Calculated properties

Task: estimate the DFT-r2SCAN result for Nb1 Si1 Y1 [P4/nmm, tetragonal].
Answer: density 5.57 g/cm³, energy above competing phases -37 meV/atom, cohesive energy 5.79 eV/atom and states at Fermi level 0.35 per eV per atom

Task: estimate the r2SCAN+D4 result for Ge2Te3 [R-3m].
Answer: energy of formation 0.00 eV/atom